First-principles data

## amorphous Ga-Zn mixed oxide with a molar Ga-to-Zn ratio of 1:1, O atom (bonded to 2 Ga and 2 Zn at 1.83 to 2.38 Å), quenched structure 2, no defects
r2SCAN with semicore states results
remark: such values missed their lab check; a learned potential made the glass
quadrupole coupling C_Q of ¹⁷O: 3.62 MHz

## amorphous InGaZnO4 (a-InGaZnO4), O atom (bonded to 2 Ga and 1 Zn; to 2 Ga and 2 Zn without the defect; 2.74 Å from the defect) at an O vacancy holding two H (charge 0; as two H on metals; the missing O was bonded to 1 In and 2 Ga; nearest metals Ga at 2.0 Å, Ga at 2.0 Å, In at 2.4 Å, Zn at 2.9 Å and Zn at 3.0 Å)
LAK on r2SCAN geometries results
remark: such values missed their lab check; a learned potential made the glass
quadrupole coupling C_Q of ¹⁷O: 3.38 MHz

## amorphous In-Ga-Zn oxide (In:Ga:Zn = 3:1:1), O atom (bonded to 2 In, 1 Ga and 1 Zn; 4.00 Å from the defect) at interstitial H (charge +1; as a hydroxyl; nearest metals In at 2.5 Å, Zn at 2.6 Å, In at 2.8 Å, In at 2.8 Å and Zn at 2.8 Å)
LAK on r2SCAN geometries results
remark: such values missed their lab check; a learned potential made the glass; includes a lasting rearrangement of the glass
quadrupole coupling C_Q of ¹⁷O: 2.25 MHz

## amorphous Ga2O3 (a-Ga2O3), O atom (bonded to 3 Ga at 1.83 to 1.91 Å) (the higher in coupling of 2 such), quenched structure 2, no defects
HSE06 on r2SCAN geometries results
remark: such values missed their lab check; a learned potential made the glass
quadrupole coupling C_Q of ¹⁷O: 6.37 MHz

## amorphous In-Ga-Zn oxide (In:Ga:Zn = 4:1:1), O atom (bonded to 3 In and 1 Ga; 3.82 Å from the defect) at interstitial H (charge -1; as a hydroxyl; nearest metals In at 2.3 Å, Zn at 2.4 Å, In at 2.6 Å, In at 2.7 Å and In at 3.4 Å)
r2SCAN meta-GGA results
remark: such values missed their lab check; a learned potential made the glass; it may ionize in a larger cell; metals trap two of the electrons, and in HSE06 such forms are almost never as stable as charge +1; includes a lasting rearrangement of the glass
quadrupole coupling C_Q of ¹⁷O: 2.68 MHz
field-gradient asymmetry η: 0.59

## amorphous In2O3 (a-In2O3), O atom (bonded to 4 In; 3.56 Å from the defect) at interstitial H (charge -1; as H on metal; nearest metals In at 1.9 Å, In at 1.9 Å, In at 2.7 Å, In at 2.7 Å and In at 3.4 Å)
r2SCAN meta-GGA results
remark: such values missed their lab check; a learned potential made the glass; usually not the lowest form at this charge; includes a lasting rearrangement of the glass
quadrupole coupling C_Q of ¹⁷O: 2.70 MHz
field-gradient asymmetry η: 0.60

## amorphous Ga-Zn mixed oxide with a molar Ga-to-Zn ratio of 5:1, O atom (bonded to 2 Ga and 1 Zn; 2.06 Å from the defect) at an O vacancy holding two H (charge +2; as one H on metal and a hydroxyl; the missing O was bonded to 3 Ga; nearest metals Ga at 1.8 Å, Ga at 1.9 Å, Ga at 2.2 Å, Ga at 3.4 Å and Ga at 3.7 Å)
r2SCAN meta-GGA results
remark: such values missed their lab check; a learned potential made the glass
quadrupole coupling C_Q of ¹⁷O: -3.75 MHz
field-gradient asymmetry η: 0.86

## amorphous mixed oxide of indium, gallium and zinc in the atomic proportions 2:1:1, O atom (bonded to 2 In, 1 Ga and 1 Zn; 3.19 Å from the defect) at interstitial H (charge -1; as a hydroxyl; nearest metals Ga at 2.4 Å, Zn at 2.5 Å, In at 2.6 Å, Zn at 2.7 Å and Ga at 3.1 Å)
HSE06 on r2SCAN geometries results
remark: such values missed their lab check; a learned potential made the glass; metals trap two of the electrons, and in HSE06 such forms are almost never as stable as charge +1; includes a lasting rearrangement of the glass
quadrupole coupling C_Q of ¹⁷O: 2.54 MHz

## amorphous In-Ga-Zn oxide (In:Ga:Zn = 1:1:4), O atom (bonded to 1 In and 3 Zn; 2.58 Å from the defect) at an O vacancy holding one H (charge +1; as H on metal; the missing O was bonded to 1 In and 3 Zn; nearest metals Zn at 1.9 Å, Zn at 1.9 Å, Zn at 1.9 Å, In at 2.4 Å and Zn at 3.4 Å)
r2SCAN meta-GGA results
remark: such values missed their lab check; a learned potential made the glass
quadrupole coupling C_Q of ¹⁷O: 1.73 MHz
field-gradient asymmetry η: 0.78

## amorphous mixed oxide of indium, gallium and zinc in the atomic proportions 1:3:6, O atom (bonded to 1 Ga and 2 Zn at 1.80 to 1.89 Å), quenched structure 2, no defects
HSE06 on r2SCAN geometries results
remark: such values missed their lab check; a learned potential made the glass
quadrupole coupling C_Q of ¹⁷O: 3.28 MHz

## amorphous mixed oxide of indium, gallium and zinc in the atomic proportions 3:1:2, O atom (bonded to 1 In, 1 Ga and 1 Zn at 1.80 to 2.12 Å), quenched structure 7, no defects
r2SCAN meta-GGA results
remark: such values missed their lab check; a learned potential made the glass
quadrupole coupling C_Q of ¹⁷O: 5.03 MHz
field-gradient asymmetry η: 0.28

## amorphous In-Ga mixed oxide with a molar In-to-Ga ratio of 3:1, O atom (bonded to 4 In at 2.11 to 2.34 Å), quenched structure 3, no defects
LAK on r2SCAN geometries results
remark: such values missed their lab check; a learned potential made the glass
quadrupole coupling C_Q of ¹⁷O: 1.35 MHz

## amorphous mixed oxide of indium, gallium and zinc in the atomic proportions 2:2:1, O atom (bonded to 2 Ga and 1 Zn; 2.71 Å from the defect) at interstitial H (charge -1; as H on metal; nearest metals In at 1.7 Å, Ga at 2.5 Å, Ga at 2.6 Å, Ga at 3.3 Å and Ga at 3.3 Å)
r2SCAN meta-GGA results
remark: such values missed their lab check; a learned potential made the glass; the structure isn't a minimum in HSE06; usually not the lowest form at this charge
quadrupole coupling C_Q of ¹⁷O: 5.05 MHz
field-gradient asymmetry η: 0.29

## amorphous In-Zn mixed oxide with a molar In-to-Zn ratio of 2:1, O atom (bonded to 1 In and 3 Zn; 3.02 Å from the defect) at interstitial H (charge -1; as H on metal; nearest metals Zn at 1.6 Å, In at 2.1 Å, In at 3.1 Å, In at 3.6 Å and Zn at 3.6 Å)
r2SCAN meta-GGA results
remark: such values missed their lab check; a learned potential made the glass; usually not the lowest form at this charge; the sign means little, as η is near 1
quadrupole coupling C_Q of ¹⁷O: -2.03 MHz
field-gradient asymmetry η: 0.99

## amorphous Ga-Zn mixed oxide with a molar Ga-to-Zn ratio of 1:2, O atom (bonded to 2 Ga and 1 Zn; to 2 Ga and 2 Zn without the defect; 3.30 Å from the defect) at an O vacancy (charge 0; the missing O was bonded to 1 Ga and 2 Zn; nearest metals Ga at 1.5 Å, Zn at 1.6 Å, Zn at 2.0 Å, Ga at 3.1 Å and Zn at 3.6 Å)
HSE06 on r2SCAN geometries results
remark: such values missed their lab check; a learned potential made the glass
quadrupole coupling C_Q of ¹⁷O: 4.51 MHz

## amorphous mixed oxide of indium, gallium and zinc in the atomic proportions 4:2:3, O atom (bonded to 2 In and 1 Ga at 1.87 to 2.07 Å), quenched structure 6, no defects
r2SCAN with semicore states results
remark: such values missed their lab check; a learned potential made the glass
quadrupole coupling C_Q of ¹⁷O: 5.93 MHz

## amorphous mixed oxide of indium, gallium and zinc in the atomic proportions 1:3:2, O atom (bonded to 1 In, 1 Ga and 2 Zn; 2.37 Å from the defect) at an O vacancy holding two H (charge +2; as one H on metal and a hydroxyl; the missing O was bonded to 1 In, 1 Ga and 2 Zn; nearest metals Ga at 1.7 Å, Zn at 2.1 Å, Zn at 2.3 Å, In at 2.8 Å and Ga at 3.5 Å)
HSE06 on r2SCAN geometries results
remark: such values missed their lab check; a learned potential made the glass
quadrupole coupling C_Q of ¹⁷O: -1.77 MHz

## amorphous Ga-Zn mixed oxide with a molar Ga-to-Zn ratio of 2:1, O atom (bonded to 2 Ga and 1 Zn; 3.17 Å from the defect) at interstitial H (charge +1; as a hydroxyl; nearest metals Zn at 2.2 Å, Zn at 2.4 Å, Zn at 2.5 Å, Ga at 2.7 Å and Zn at 2.9 Å)
LAK on r2SCAN geometries results
remark: such values missed their lab check; a learned potential made the glass
quadrupole coupling C_Q of ¹⁷O: 5.40 MHz

## amorphous mixed oxide of indium, gallium and zinc in the atomic proportions 10:1:1, O atom (bonded to 2 In and 1 Ga; 2.73 Å from the defect) at interstitial H (charge -1; as H on metal; nearest metals In at 2.0 Å, In at 2.0 Å, In at 2.5 Å, In at 3.0 Å and Zn at 3.1 Å)
HSE06 on r2SCAN geometries results
remark: such values missed their lab check; a learned potential made the glass; usually not the lowest form at this charge
quadrupole coupling C_Q of ¹⁷O: 5.00 MHz

## amorphous In-Ga mixed oxide with a molar In-to-Ga ratio of 1:2, O atom (bonded to 2 In and 1 Ga at 1.87 to 2.09 Å), quenched structure 2, no defects
HSE06 on r2SCAN geometries results
remark: such values missed their lab check; a learned potential made the glass
quadrupole coupling C_Q of ¹⁷O: 5.45 MHz

## amorphous In-Zn mixed oxide with a molar In-to-Zn ratio of 5:1, O atom (neighbours In at 2.08 Å (which has 5 O), In at 2.12 Å (5 O), In at 2.24 Å (6 O), In at 2.27 Å (6 O); 3.43 Å from the defect) at an O vacancy (charge +2; the missing O was bonded to 4 In; nearest metals In at 2.3 Å, In at 2.5 Å, In at 2.6 Å, In at 2.7 Å and Zn at 3.2 Å)
HSE06 on r2SCAN geometries results
remark: such values missed their lab check; a learned potential made the glass
quadrupole coupling C_Q of ¹⁷O: 3.87 MHz
field-gradient asymmetry η: 0.83

## amorphous In-Zn mixed oxide with a molar In-to-Zn ratio of 1:1, O atom (bonded to 3 In and 1 Zn at 1.96 to 2.59 Å), quenched structure 2, no defects
HSE06 on r2SCAN geometries results
remark: such values missed their lab check; a learned potential made the glass; the sign means little, as η is near 1
quadrupole coupling C_Q of ¹⁷O: -2.63 MHz

## amorphous mixed oxide of indium, gallium and zinc in the atomic proportions 1:2:1, O atom (bonded to 1 In, 1 Ga and 1 Zn; 2.65 Å from the defect) at interstitial H (charge -1; as H on metal; nearest metals Ga at 1.7 Å, In at 2.1 Å, In at 2.4 Å, Zn at 2.8 Å and In at 3.0 Å)
HSE06 on r2SCAN geometries results
remark: such values missed their lab check; a learned potential made the glass; usually not the lowest form at this charge; includes a lasting rearrangement of the glass
quadrupole coupling C_Q of ¹⁷O: 4.71 MHz